1. Si vacancy with added 4 H near the interface of SiO2 on the polar faces of 4H-SiC, 0.7 Å into the 4H-SiC from interface 1, the Si face, (0001), of 4H-SiC against SiO2: DFT-r2SCAN (remark: one site in one model; one charge is only metastable; the defect moves or rebonds away from this site; includes a wider rearrangement of the stack; its depth differs with its charge; a broken-symmetry spin state; the same calculation in HSE06 missed its lab check) Fermi level above the 4H-SiC VBM at which charge states +3 and +2 have equal formation energy -1.90 eV